We ran HISS on a (100) slab of Al$_2$CaSe$_4$ (space group No. 97) (7.4 Å film) and found that its calculated smallest direct gap is 4.267 eV.
We ran r²SCAN on a neutral H interstitial defect in LaRhZn$_{11}$ (space group No. 2) (26-atom cell, from the pure elements) and found that its formation energy is 0.21 eV.